Computed values

| formula | symmetry | method | remark | energy of mixing ΔE_mix (reference states: HfZrO4 and TiZrO4, both in space group Pban) [meV atom⁻¹] |
|---|---|---|---|---|
| HfO8TiZr2 | P-42m | TPSS | doubtful: it includes the strain energy of another functional's geometry | -8.909 |